Relaxed structures from a DFT study of Mo((CH3)3CN)2(N(CH3)2)2 adsorbed on Si-terminated tetragonal MoSi2(112) precovered with 1.8 (CH3)3CN per nm²

They can include metastable forms and reference structures, such as a clean host or a free molecule. Learned potentials proposed many of the starting structures, and made any amorphous part.

A slab (C24H57Mo33N7Si80), relaxed in rev-vdW-DF2 with the first 64 atoms held:
201
Lattice="12.8556 0 0 -0.0108 12.8556 0 0 0 32.5" pbc="T T F"
Si 0.033 0.033 6
Si 6.461 0.033 6
Si 3.244 3.247 6
Si 9.672 3.247 6
Si 0.028 6.461 6
Si 6.456 6.461 6
Si 3.239 9.675 6
Si 9.667 9.675 6
Si 4.03 0.817 6.672
Si 10.458 0.817 6.672
Si 0.814 4.031 6.672
Si 7.242 4.031 6.672
Si 4.025 7.245 6.672
Si 10.453 7.245 6.672
Si 0.808 10.459 6.672
Si 7.236 10.459 6.672
Mo 1.63 1.631 7.321
Mo 8.058 1.631 7.321
Mo 4.841 4.845 7.321
Mo 11.269 4.845 7.321
Mo 1.624 8.059 7.321
Mo 8.052 8.059 7.321
Mo 4.836 11.273 7.321
Mo 11.263 11.273 7.321
Si 5.657 2.445 7.968
Si 12.085 2.445 7.968
Si 2.44 5.659 7.968
Si 8.868 5.659 7.968
Si 5.652 8.873 7.968
Si 12.079 8.873 7.968
Si 2.435 12.087 7.968
Si 8.863 12.087 7.968
Si 0.015 0.015 8.641
Si 6.443 0.015 8.641
Si 3.226 3.229 8.641
Si 9.654 3.229 8.641
Si 0.01 6.443 8.641
Si 6.438 6.443 8.641
Si 3.221 9.657 8.641
Si 9.649 9.657 8.641
Mo 4.042 0.829 9.289
Mo 10.47 0.829 9.289
Mo 0.826 4.043 9.289
Mo 7.253 4.043 9.289
Mo 4.037 7.257 9.289
Mo 10.465 7.257 9.289
Mo 0.82 10.471 9.289
Mo 7.248 10.471 9.289
Si 1.642 1.643 9.937
Si 8.069 1.643 9.937
Si 4.853 4.857 9.937
Si 11.281 4.857 9.937
Si 1.636 8.071 9.937
Si 8.064 8.071 9.937
Si 4.847 11.285 9.937
Si 11.275 11.285 9.937
Si 5.639 2.427 10.609
Si 12.066 2.427 10.609
Si 2.422 5.641 10.609
Si 8.85 5.641 10.609
Si 5.633 8.855 10.609
Si 12.061 8.855 10.609
Si 2.417 12.069 10.609
Si 8.845 12.069 10.609
Mo 0.024 0.028 11.284
Mo 6.436 0.031 11.303
Mo 3.237 3.223 11.277
Mo 9.66 3.233 11.297
Mo 0.015 6.439 11.273
Mo 6.449 6.447 11.274
Mo 3.23 9.676 11.297
Mo 9.646 9.652 11.315
Si 10.441 0.844 11.843
Si 10.449 7.229 11.846
Si 0.829 10.447 11.844
Si 4.011 0.835 11.865
Si 0.812 4.016 11.855
Si 7.246 4.024 11.852
Si 4.039 7.249 11.889
Si 7.227 10.45 11.864
Si 11.228 11.241 12.558
Si 1.606 1.621 12.685
Si 8.024 1.63 12.72
Si 11.27 4.833 12.7
Si 4.846 4.854 12.677
Si 1.614 8.034 12.72
Si 8.048 8.048 12.683
Si 4.821 11.245 12.657
Mo 2.428 5.621 13.12
Mo 12.024 8.834 13.144
Mo 8.826 12.033 13.144
Mo 5.635 2.439 13.203
Mo 12.049 2.397 13.185
Mo 8.861 5.643 13.202
Mo 5.644 8.87 13.194
Mo 2.382 12.078 13.198
Si 3.041 3.294 13.824
Si 0.041 0.038 13.884
Si 6.473 0.009 13.895
Si 9.517 3.304 13.878
Si 0.003 6.452 13.858
Si 6.449 6.531 13.888
Si 3.288 9.471 13.876
Si 9.688 9.693 14.001
Si 4.162 0.609 14.327
Si 10.552 0.554 14.251
Si 0.722 4.108 14.349
Si 7.081 4.18 14.34
Si 0.538 10.536 14.25
Si 3.993 7.112 14.431
Si 10.399 7.265 14.455
Si 7.271 10.407 14.496
N 4.09 2.339 14.938
N 2.226 10.513 14.92
N 10.534 2.239 14.95
H 11.428 4.36 16.129
H 5.041 4.62 16.087
H 9.462 11.769 16.134
H 11.923 9.191 16.218
H 4.446 10.692 16.152
H 3.277 4.659 16.315
H 7.97 12.71 16.337
C 4.152 2.66 16.416
N 10.545 7.581 16.364
H 12.652 7.575 16.391
C 2.343 10.598 16.419
N 7.721 10.607 16.408
C 10.688 2.363 16.452
H 1.256 12.477 16.535
H 12.323 0.935 16.619
H 6.304 2.405 16.578
H 1.984 2.547 16.576
C 4.205 4.167 16.64
H 1.367 8.659 16.601
H 3.728 12.255 16.563
H 8.607 1.774 16.722
H 12.658 3.23 16.713
H 8.862 3.528 16.714
C 11.823 8.224 16.727
H 3.127 8.582 16.712
C 8.516 11.816 16.686
C 11.603 3.521 16.81
H 9.692 5.685 16.766
H 0.233 11.053 16.845
C 3.688 11.179 16.774
H 10.724 0.205 16.917
H 5.383 0.913 16.888
H 5.078 6.968 16.885
Mo 8.884 8.861 16.888
H 2.808 1.032 17.016
C 5.388 2.005 17.037
C 9.29 2.571 17.048
C 2.247 9.179 16.994
C 1.238 11.481 17
C 11.329 1.11 17.055
C 2.871 2.125 17.076
H 7.053 5.137 17.052
H 5.896 9.817 17.095
H 11.413 5.89 17.25
C 10.43 6.37 17.203
N 7.606 7.697 17.247
H 6.053 11.607 17.217
C 6.571 10.643 17.328
H 4.343 4.368 17.713
H 11.877 8.356 17.817
H 3.917 11.02 17.84
H 8.706 11.891 17.768
H 11.428 3.837 17.851
C 5.325 7.205 17.932
H 11.459 1.27 18.139
H 5.411 2.205 18.12
H 2.846 2.415 18.139
H 9.333 2.574 18.15
C 7.15 5.469 18.096
H 5.058 8.254 18.122
H 2.187 9.212 18.095
H 1.393 11.597 18.085
H 10.129 6.635 18.229
C 6.813 6.964 18.226
H 8.176 5.271 18.435
N 9.599 9.485 18.375
H 6.913 10.55 18.372
H 4.704 6.576 18.588
H 6.464 4.874 18.718
H 12.125 10.399 18.84
H 10.981 11.758 18.755
C 11.312 10.911 19.37
C 10.146 9.944 19.637
C 7.116 7.425 19.657
H 6.881 8.492 19.779
H 8.175 7.269 19.898
H 11.443 8.197 19.902
H 8.686 11.554 19.902
H 11.71 11.303 20.319
H 6.506 6.852 20.372
C 9.052 10.67 20.443
C 10.667 8.746 20.455
H 8.204 10.003 20.643
H 9.856 8.05 20.703
H 11.11 9.108 21.395
H 9.466 11.007 21.405

A slab (C24H57Mo33N7Si80), relaxed in rev-vdW-DF2 with the first 64 atoms held:
201
Lattice="12.8556 0 0 -0.0108 12.8556 0 0 0 32.5" pbc="T T F"
Si 0.033 0.033 6
Si 6.461 0.033 6
Si 3.244 3.247 6
Si 9.672 3.247 6
Si 0.028 6.461 6
Si 6.456 6.461 6
Si 3.239 9.675 6
Si 9.667 9.675 6
Si 4.03 0.817 6.672
Si 10.458 0.817 6.672
Si 0.814 4.031 6.672
Si 7.242 4.031 6.672
Si 4.025 7.245 6.672
Si 10.453 7.245 6.672
Si 0.808 10.459 6.672
Si 7.236 10.459 6.672
Mo 1.63 1.631 7.321
Mo 8.058 1.631 7.321
Mo 4.841 4.845 7.321
Mo 11.269 4.845 7.321
Mo 1.624 8.059 7.321
Mo 8.052 8.059 7.321
Mo 4.836 11.273 7.321
Mo 11.263 11.273 7.321
Si 5.657 2.445 7.968
Si 12.085 2.445 7.968
Si 2.44 5.659 7.968
Si 8.868 5.659 7.968
Si 5.652 8.873 7.968
Si 12.079 8.873 7.968
Si 2.435 12.087 7.968
Si 8.863 12.087 7.968
Si 0.015 0.015 8.641
Si 6.443 0.015 8.641
Si 3.226 3.229 8.641
Si 9.654 3.229 8.641
Si 0.01 6.443 8.641
Si 6.438 6.443 8.641
Si 3.221 9.657 8.641
Si 9.649 9.657 8.641
Mo 4.042 0.829 9.289
Mo 10.47 0.829 9.289
Mo 0.826 4.043 9.289
Mo 7.253 4.043 9.289
Mo 4.037 7.257 9.289
Mo 10.465 7.257 9.289
Mo 0.82 10.471 9.289
Mo 7.248 10.471 9.289
Si 1.642 1.643 9.937
Si 8.069 1.643 9.937
Si 4.853 4.857 9.937
Si 11.281 4.857 9.937
Si 1.636 8.071 9.937
Si 8.064 8.071 9.937
Si 4.847 11.285 9.937
Si 11.275 11.285 9.937
Si 5.639 2.427 10.609
Si 12.066 2.427 10.609
Si 2.422 5.641 10.609
Si 8.85 5.641 10.609
Si 5.633 8.855 10.609
Si 12.061 8.855 10.609
Si 2.417 12.069 10.609
Si 8.845 12.069 10.609
Mo 0.018 0.035 11.283
Mo 6.454 0.028 11.272
Mo 3.242 3.232 11.275
Mo 9.66 3.238 11.268
Mo 0.002 6.433 11.295
Mo 6.454 6.461 11.279
Mo 3.241 9.668 11.275
Mo 9.657 9.665 11.26
Si 0.78 4.047 11.817
Si 4.048 7.221 11.835
Si 10.464 7.238 11.846
Si 0.812 10.464 11.845
Si 4.04 0.847 11.874
Si 10.451 0.818 11.881
Si 7.234 4.027 11.881
Si 7.23 10.458 11.85
Si 11.244 4.793 12.613
Si 1.636 8.068 12.604
Si 1.643 1.623 12.721
Si 8.024 1.645 12.661
Si 8.067 8.061 12.71
Si 4.863 11.256 12.71
Si 11.262 11.258 12.707
Si 4.826 4.869 12.765
Mo 12.065 8.806 13.126
Mo 12.04 2.432 13.201
Mo 2.38 5.65 13.159
Mo 8.849 5.641 13.167
Mo 2.394 12.043 13.167
Mo 8.834 12.038 13.161
Mo 5.636 2.414 13.289
Mo 5.621 8.839 13.253
Si 9.722 9.644 13.814
Si 0.045 12.708 13.836
Si 3.288 3.188 13.878
Si 9.653 3.262 13.865
Si 6.402 6.52 13.873
Si 3.243 9.711 13.865
Si 6.52 12.824 13.859
Si 0.19 6.642 14.082
Si 0.997 3.829 14.213
Si 4.194 0.477 14.349
Si 0.783 10.328 14.337
Si 10.17 0.913 14.359
Si 7.112 4.277 14.366
Si 10.532 7.089 14.365
Si 3.764 7.386 14.361
Si 7.409 10.147 14.421
N 11.92 0.885 14.935
N 6.293 3.208 15.327
N 11.877 6.586 15.446
H 1.495 0.701 16.167
H 5.005 5.6 16.247
N 3.874 7.402 16.246
H 6.611 0.74 16.305
H 0.957 2.381 16.331
H 1.76 7.267 16.306
H 8.674 8.185 16.288
N 7.485 9.95 16.31
C 12.196 0.928 16.424
H 10.284 4.613 16.391
H 3.245 5.379 16.354
H 9.597 9.722 16.444
H 8.12 1.649 16.49
H 11.278 2.886 16.58
H 12.85 4.252 16.615
Mo 5.574 8.798 16.62
H 2.404 8.905 16.578
H 12.623 11.636 16.584
C 0.782 1.355 16.687
H 4.379 1.799 16.703
C 6.312 2.817 16.728
C 4.088 6.006 16.695
C 8.674 9.188 16.739
H 8.392 11.832 16.693
C 2.569 7.843 16.788
H 6.605 11.798 16.753
H 10.902 12.054 16.761
H 3.163 12.231 16.778
C 7.103 1.525 16.892
C 11.78 6.128 16.853
H 9.597 6.152 16.912
C 7.51 11.246 17.009
C 11.927 12.381 17
H 10.198 1.551 17.055
C 11.238 1.916 17.087
H 4.276 3.515 17.14
C 10.427 5.451 17.088
H 1.038 5.604 17.099
H 2.036 10.908 17.14
H 8.064 4 17.206
C 0.045 5.159 17.233
C 4.883 2.608 17.259
H 6.53 4.884 17.406
N 4.615 10.062 17.361
C 7.018 3.908 17.541
H 11.066 8.088 17.497
H 12.827 7.906 17.588
C 2.755 11.61 17.588
C 11.873 7.383 17.745
H 0.994 1.33 17.767
H 4.157 5.978 17.791
H 8.663 9.09 17.834
H 7.16 1.202 17.946
H 2.541 7.66 17.873
N 6.329 7.842 17.91
H 11.514 2.058 18.144
H 10.355 5.079 18.123
H 7.541 11.089 18.099
H 12.048 12.395 18.095
H 5.209 12.6 18.169
H 4.901 2.331 18.327
H 12.797 4.86 18.289
C 3.88 10.875 18.321
H 2.213 12.252 18.298
H 7.02 3.659 18.616
H 7.986 5.865 18.706
H 11.788 7.11 18.811
C 4.821 11.924 18.94
H 8.869 7.376 19.004
H 2.462 9.373 19.048
C 8.027 6.756 19.338
C 6.701 7.535 19.285
H 5.525 5.695 19.431
C 3.266 10.009 19.438
H 5.666 11.457 19.462
H 7.67 9.455 19.685
H 4.251 12.526 19.664
H 4.615 7.176 19.847
C 5.59 6.675 19.921
H 4.015 9.369 19.92
C 6.869 8.828 20.103
H 5.945 9.415 20.118
H 2.832 10.67 20.203
H 8.228 6.443 20.374
H 5.819 6.511 20.985
H 7.142 8.576 21.139

A slab (C24H57Mo33N7Si80), relaxed in rev-vdW-DF2 with the first 64 atoms held:
201
Lattice="12.8556 0 0 -0.0108 12.8556 0 0 0 32.5" pbc="T T F"
Si 0.033 0.033 6
Si 6.461 0.033 6
Si 3.244 3.247 6
Si 9.672 3.247 6
Si 0.028 6.461 6
Si 6.456 6.461 6
Si 3.239 9.675 6
Si 9.667 9.675 6
Si 4.03 0.817 6.672
Si 10.458 0.817 6.672
Si 0.814 4.031 6.672
Si 7.242 4.031 6.672
Si 4.025 7.245 6.672
Si 10.453 7.245 6.672
Si 0.808 10.459 6.672
Si 7.236 10.459 6.672
Mo 1.63 1.631 7.321
Mo 8.058 1.631 7.321
Mo 4.841 4.845 7.321
Mo 11.269 4.845 7.321
Mo 1.624 8.059 7.321
Mo 8.052 8.059 7.321
Mo 4.836 11.273 7.321
Mo 11.263 11.273 7.321
Si 5.657 2.445 7.968
Si 12.085 2.445 7.968
Si 2.44 5.659 7.968
Si 8.868 5.659 7.968
Si 5.652 8.873 7.968
Si 12.079 8.873 7.968
Si 2.435 12.087 7.968
Si 8.863 12.087 7.968
Si 0.015 0.015 8.641
Si 6.443 0.015 8.641
Si 3.226 3.229 8.641
Si 9.654 3.229 8.641
Si 0.01 6.443 8.641
Si 6.438 6.443 8.641
Si 3.221 9.657 8.641
Si 9.649 9.657 8.641
Mo 4.042 0.829 9.289
Mo 10.47 0.829 9.289
Mo 0.826 4.043 9.289
Mo 7.253 4.043 9.289
Mo 4.037 7.257 9.289
Mo 10.465 7.257 9.289
Mo 0.82 10.471 9.289
Mo 7.248 10.471 9.289
Si 1.642 1.643 9.937
Si 8.069 1.643 9.937
Si 4.853 4.857 9.937
Si 11.281 4.857 9.937
Si 1.636 8.071 9.937
Si 8.064 8.071 9.937
Si 4.847 11.285 9.937
Si 11.275 11.285 9.937
Si 5.639 2.427 10.609
Si 12.066 2.427 10.609
Si 2.422 5.641 10.609
Si 8.85 5.641 10.609
Si 5.633 8.855 10.609
Si 12.061 8.855 10.609
Si 2.417 12.069 10.609
Si 8.845 12.069 10.609
Mo 6.444 0.033 11.244
Mo 0.026 0.026 11.329
Mo 3.229 3.243 11.295
Mo 9.66 3.223 11.318
Mo 0.016 6.433 11.301
Mo 6.444 6.457 11.265
Mo 3.228 9.656 11.271
Mo 9.641 9.665 11.324
Si 4.034 7.23 11.785
Si 7.217 10.457 11.819
Si 4.019 0.82 11.883
Si 10.458 0.82 11.886
Si 0.83 3.996 11.891
Si 7.239 4.047 11.858
Si 10.447 7.249 11.876
Si 0.815 10.473 11.876
Si 8.009 1.598 12.628
Si 1.61 8.022 12.607
Si 4.826 4.858 12.682
Si 11.246 4.867 12.672
Si 8.038 8.074 12.67
Si 11.255 11.233 12.655
Si 4.829 11.291 12.664
Si 1.629 1.617 12.768
Mo 5.634 2.43 13.14
Mo 8.778 12.035 13.132
Mo 12.065 2.416 13.226
Mo 2.418 5.656 13.197
Mo 8.834 5.673 13.189
Mo 12.037 8.836 13.158
Mo 5.626 8.861 13.164
Mo 2.457 12.014 13.16
Si 6.454 0.038 13.809
Si 9.547 3.382 13.818
Si 12.746 0.064 13.93
Si 3.284 3.051 13.908
Si 0.02 6.512 13.919
Si 6.452 6.529 13.865
Si 3.263 9.716 13.873
Si 9.666 9.759 14.014
Si 3.91 7.358 14.181
Si 10.438 0.524 14.329
Si 6.93 4.208 14.326
Si 0.936 10.196 14.326
Si 4.156 0.659 14.442
Si 0.603 4.208 14.375
Si 7.131 10.483 14.383
Si 10.289 7.387 14.505
N 10.322 2.23 14.954
N 2.346 4.19 15.006
N 0.986 11.914 14.965
H 11.662 9.543 16.106
H 2.429 1.096 16.225
H 0.693 1.391 16.165
H 10.317 4.501 16.18
H 8.155 1.499 16.313
H 4.735 3.792 16.317
N 7.167 10.579 16.287
H 3.378 11.791 16.343
C 10.137 2.4 16.445
H 8.122 3.259 16.404
H 3.954 6.216 16.356
H 2.205 6.596 16.386
N 10.465 7.829 16.42
H 12.58 8.057 16.438
H 5.449 9.339 16.421
C 1.248 12.157 16.431
H 8.542 12.185 16.377
H 6.819 12.665 16.438
C 2.661 4.458 16.482
H 5.137 11.096 16.524
C 1.468 0.79 16.663
H 11.82 3.709 16.683
H 6.08 5.748 16.665
C 11.671 8.627 16.705
C 8.64 2.365 16.779
C 10.735 3.726 16.833
C 2.982 5.924 16.782
Mo 8.686 9.056 16.826
H 2.422 10.336 16.764
C 5.818 10.287 16.83
H 11.959 11.779 16.764
C 7.559 11.917 16.78
H 3.62 2.525 16.865
C 3.843 3.597 16.932
C 2.506 11.427 16.901
H 10.363 0.307 17.032
H 11.887 1.231 16.96
H 1.029 3.137 17.111
H 11.445 6.104 17.132
C 10.827 1.288 17.218
H 0.635 4.878 17.151
H 7.676 5.154 17.157
H 9.648 6.039 17.161
C 1.425 4.132 17.331
C 10.521 6.673 17.325
C 0.072 11.611 17.254
N 7.66 7.776 17.447
H 0.198 10.532 17.404
C 6.725 5.555 17.533
H 1.48 1.017 17.741
H 11.685 8.879 17.775
H 8.497 2.318 17.872
H 10.517 3.969 17.887
H 3.042 6.058 17.875
H 5.015 7.714 17.902
H 5.856 10.241 17.929
H 7.583 11.918 17.879
H 4.086 3.83 17.981
H 2.661 11.63 17.974
H 6.252 4.793 18.17
N 9.325 9.961 18.202
H 0.057 12.086 18.247
H 10.747 1.496 18.297
C 6.975 6.843 18.322
H 1.685 4.173 18.401
H 10.536 7.014 18.372
C 5.637 7.457 18.768
H 10.982 11.852 19.168
H 9.326 12.501 19.216
H 8.739 5.974 19.289
H 5.092 6.725 19.383
H 5.798 8.364 19.368
C 7.816 6.5 19.566
C 9.459 10.354 19.595
C 10.015 11.783 19.681
H 11.438 9.462 19.847
H 7.393 11.027 19.833
H 8.081 7.397 20.138
H 7.231 5.836 20.22
H 10.091 8.354 20.226
H 7.643 9.312 20.234
C 10.437 9.393 20.297
C 8.089 10.312 20.296
H 10.153 12.069 20.735
H 10.521 9.662 21.361
H 8.202 10.581 21.357

A slab (C24H57Mo33N7Si80), relaxed in rev-vdW-DF2 with the first 64 atoms held:
201
Lattice="12.8556 0 0 -0.0108 12.8556 0 0 0 32.5" pbc="T T F"
Si 0.033 0.033 6
Si 6.461 0.033 6
Si 3.244 3.247 6
Si 9.672 3.247 6
Si 0.028 6.461 6
Si 6.456 6.461 6
Si 3.239 9.675 6
Si 9.667 9.675 6
Si 4.03 0.817 6.673
Si 10.458 0.817 6.673
Si 0.814 4.031 6.673
Si 7.242 4.031 6.673
Si 4.025 7.245 6.673
Si 10.453 7.245 6.673
Si 0.808 10.459 6.673
Si 7.236 10.459 6.673
Mo 1.63 1.631 7.321
Mo 8.058 1.631 7.321
Mo 4.841 4.845 7.321
Mo 11.269 4.845 7.321
Mo 1.624 8.059 7.321
Mo 8.052 8.059 7.321
Mo 4.836 11.273 7.321
Mo 11.263 11.273 7.321
Si 5.657 2.445 7.968
Si 12.085 2.445 7.968
Si 2.44 5.659 7.968
Si 8.868 5.659 7.968
Si 5.652 8.873 7.968
Si 12.079 8.873 7.968
Si 2.435 12.087 7.968
Si 8.863 12.087 7.968
Si 0.015 0.015 8.641
Si 6.443 0.015 8.641
Si 3.226 3.229 8.641
Si 9.654 3.229 8.641
Si 0.01 6.443 8.641
Si 6.438 6.443 8.641
Si 3.221 9.657 8.641
Si 9.649 9.657 8.641
Mo 4.042 0.829 9.289
Mo 10.47 0.829 9.289
Mo 0.826 4.043 9.289
Mo 7.253 4.043 9.289
Mo 4.037 7.257 9.289
Mo 10.465 7.257 9.289
Mo 0.82 10.471 9.289
Mo 7.248 10.471 9.289
Si 1.642 1.643 9.937
Si 8.069 1.643 9.937
Si 4.853 4.857 9.937
Si 11.281 4.857 9.937
Si 1.636 8.071 9.937
Si 8.064 8.071 9.937
Si 4.847 11.285 9.937
Si 11.275 11.285 9.937
Si 5.639 2.427 10.609
Si 12.066 2.427 10.609
Si 2.422 5.641 10.609
Si 8.85 5.641 10.609
Si 5.633 8.855 10.609
Si 12.061 8.855 10.609
Si 2.417 12.069 10.609
Si 8.845 12.069 10.609
Mo 0.022 0.028 11.251
Mo 6.457 0.02 11.298
Mo 3.231 3.242 11.288
Mo 9.662 3.233 11.283
Mo 0.013 6.439 11.293
Mo 6.443 6.446 11.285
Mo 3.227 9.662 11.266
Mo 9.653 9.659 11.28
Si 10.457 0.808 11.843
Si 4.026 0.809 11.869
Si 0.81 4.043 11.883
Si 7.236 4.036 11.88
Si 4.013 7.237 11.857
Si 10.454 7.233 11.867
Si 0.806 10.461 11.873
Si 7.235 10.471 11.881
Si 1.62 1.6 12.617
Si 8.05 8.024 12.63
Si 8.065 1.59 12.659
Si 4.799 4.846 12.704
Si 11.221 4.826 12.694
Si 1.62 8.065 12.709
Si 4.81 11.269 12.736
Si 11.263 11.281 12.69
Mo 5.626 2.422 13.164
Mo 12.06 2.403 13.168
Mo 2.401 5.629 13.201
Mo 8.842 5.627 13.187
Mo 5.63 8.848 13.163
Mo 12.045 8.856 13.162
Mo 8.855 12.045 13.206
Mo 2.372 12.056 13.153
Si 0.048 0.007 13.846
Si 6.272 6.5 13.844
Si 12.678 6.513 13.837
Si 6.25 0.084 13.889
Si 3.254 3.226 13.897
Si 9.68 3.205 13.884
Si 3.205 9.675 13.856
Si 9.673 9.672 13.88
Si 10.576 0.678 14.325
Si 3.881 0.811 14.38
Si 0.909 3.778 14.366
Si 7.36 3.776 14.358
Si 3.925 7.316 14.37
Si 10.326 7.326 14.386
Si 7.333 10.22 14.375
Si 0.735 10.45 14.412
N 0.859 5.528 14.929
N 7.313 5.518 14.94
N 7.343 11.967 14.939
H 8.742 1.151 16.195
H 6.994 1.491 16.327
H 2.12 7.626 16.263
H 8.475 7.659 16.261
H 0.359 7.911 16.307
C 0.934 5.802 16.425
C 7.389 5.774 16.437
H 6.7 7.847 16.366
C 7.494 12.227 16.43
H 9.507 5.273 16.538
H 9.571 11.559 16.469
H 3.032 5.23 16.558
H 5.219 5.848 16.649
C 7.808 0.845 16.693
H 11.633 6.006 16.652
C 1.17 7.284 16.706
C 7.56 7.265 16.733
H 5.332 12.43 16.707
H 0.503 1.357 16.842
H 5.909 4.214 16.845
H 12.215 4.325 16.793
H 3.752 10.127 16.756
H 1.897 3.896 16.899
H 8.424 3.902 16.899
H 8.394 10.287 16.897
H 5.95 10.772 16.923
H 2.726 11.577 16.862
C 2.071 4.977 17.028
C 8.563 4.99 17.025
C 12.448 5.374 17.037
C 8.623 11.363 16.992
C 6.072 5.282 17.057
H -0.003 11.736 17.107
C 6.173 11.837 17.101
H 2.058 9.98 17.303
H 11.722 1.732 17.442
H 4.919 2.027 17.433
C 2.961 10.623 17.356
H 3.156 1.783 17.536
H 7.923 1.011 17.776
C 12.766 1.552 17.75
H 1.225 7.444 17.794
H 7.639 7.416 17.821
H 11.238 12.069 17.789
C 12.302 11.944 18.037
C 4.048 2.047 18.121
H 2.141 5.178 18.109
H 8.644 5.196 18.103
H 6.09 5.423 18.149
H 12.479 5.481 18.132
H 8.754 11.582 18.063
H 0.297 2.461 18.235
H 6.222 12.005 18.187
H 3.938 3.093 18.477
C 12.852 0.359 18.719
N 3.396 10.826 18.726
H 12.41 11.076 18.706
H 4.775 9.222 18.753
N 1.38 0.144 19.046
N 4.229 1.133 19.232
H 3.139 8.808 19.331
C 3.907 9.609 19.327
H 6.31 1.472 19.466
Mo 2.952 12.52 19.649
H 10.984 0.845 19.736
C 12.04 0.658 19.989
C 5.37 1.491 20.054
H 4.226 9.793 20.36
H 12.441 1.546 20.5
H 5.262 2.519 20.459
H 12.076 12.661 20.683
H 5.476 0.796 20.896
N 3.039 12.178 21.381
H 0.651 11.104 22.027
H 1.951 9.931 22.36
H 1.023 0.72 22.49
C 1.48 10.864 22.707
C 2.508 12.009 22.715
C 1.85 0.463 23.166
H 2.579 1.287 23.151
H 4.17 10.737 23.328
H 1.075 10.697 23.717
C 3.675 11.663 23.656
H 4.42 12.471 23.654
H 1.454 0.362 24.188
H 3.314 11.52 24.686
